{"compound": "ThCr2Si2-type BaRu2As2 (001) surface", "system": "top layer half a plane of Ba, then As", "method": "r²SCAN", "outward shift δz of outer Ba atoms with respect to mid-slab [Å]": -0.43}
{"compound": "K2Zn2Si8O19", "space_group": "C2", "system": "(100) surface, ending in O over ZnSiO", "method": "r²SCAN", "ESS − EV (filled surface states) [eV]": 0.43, "unoccupied surface-state depth (Ec − Ess) [eV]": 0.78, "directionally averaged tensile surface stress [N/m]": 0.7}